Calculated properties

TiVMo2N4 in P-6m2
functional: PET-OMat-S (machine-learned potential)
lowest optical phonon frequency at Γ (imaginary shown as negative): 124.1 cm-1

SrIrGe3 (100) in I4mm, slab thickness = 6.7 Å
functional: hybrid DFT (HSE06)
theoretical bandgap energy: 0.0 eV

Fe8Co5Ni3 in P4mm, Ru-for-Fe substitution (site 8 of 8), 12.5% Ru substitution
functional: DFT-LDA
N(E) within ~0.4 eV of E_F: 1.366 states/eV per atom
electron spin polarization in an energy window around E_F: -58.24 %
total spin moment m_s of the cell: 28.54 μ_B
largest atomic spin magnetic moment: 2.648 μ_B

AgHg2InS4 in I-42m, neutral interstitial Kr atom, 32-atom cell, μ_i = μ_i(pure element)
functional: DFT (r2SCAN)
defect formation enthalpy ΔH_f: 2.8 eV